First-principles data

compound	system	theory	remark	result
a-MgSiO$_{3}$	one Kr atom	PBE0-D3(BJ) on r2SCAN+rVV10 geometries	not checked against measurements; a learned potential made the glass; in some cells counted from a lower form of the glass	solution energy E$_{sol}$ at the lowest-energy site (gas-phase reference, negative = bound, median over 5 simulation cells) 0.61 eV
a-CaMgSi$_{2}$O$_{6}$	one He atom	r2SCAN on r2SCAN+rVV10 geometries	not checked against measurements; a learned potential made the glass	solution energy E$_{sol}$ at the lowest-energy site (gas-phase reference, negative = bound, median over 5 simulation cells) 0.09 eV
amorphous Na2Si2O5	one triplet O2 molecule	rev-vdW-DF2 on r2SCAN+rVV10 geometries	not checked against measurements; a learned potential made the glass; the search can miss sites where the gas takes an electron or reacts	solution energy E$_{sol}$ at the lowest-energy site (gas-phase reference, negative = bound, median over 5 simulation cells) -0.02 eV
amorphous LaAlO3	one Ne atom	r2SCAN+rVV10	not checked against measurements; a learned potential made the glass; in some cells a structure isn't fully relaxed, or a lower site may be missing	solution energy E$_{sol}$ at the lowest-energy site (gas-phase reference, negative = bound, median over 5 simulation cells) 0.26 eV; incorporation energy with zero-point correction at the most stable site (from the free gas, negative if exothermic, median over 5 cells) 0.29 eV